Crystal	Space group	Method	Result
orthorhombic Sr₄Pd₃Au	Pmm2, orthorhombic	DFT-r2SCAN	EFG V_zz (Au) 21.2 ×10²¹ V/m²; asymmetry parameter of the electric field gradient at Au 0.26; magnitude of C_Q(Au) 281 MHz; highest zero-field quadrupole resonance frequency of the Au nuclei 142 MHz
Sc3IrO7	C2221	DFT-r2SCAN	EFG V_zz (Ir) 25.0 ×10²¹ V/m²; asymmetry parameter of the electric field gradient at Ir 0.53; magnitude of C_Q(Ir) 494 MHz; highest zero-field quadrupole resonance frequency of the Ir nuclei 258 MHz